Task: estimate the r²SCAN result for orthorhombic Mg₃FeSi₂O₈ (Pmc2₁, No. 26) (+1% biaxial strain in the (001) plane).
Answer: magnetization M 0.3 μB per atom

Task: estimate the LDA+U result for tetragonal TlLiNiF₄ (I4mm, No. 107).
Answer: magnetization M 0.3 μB per atom

Q: What does PBEsol give for trigonal TiNbW₂Co₈ (P3m1, No. 156)?
A: The magnetization M is 0.1 μB per atom.

Q: What does LAK give for cubic MnNi₃ (Pm-3m, No. 221) (+1.6% biaxial strain in the (110) plane)?
A: The magnetization M is 1.4 μB per atom.
When unstrained MnNi3 (Cu3Au(L1_2) type, ordered, Pm-3m) is measured, the saturation moment per atom is 1.1 μB (extrapolated to 0 K, highest reported value).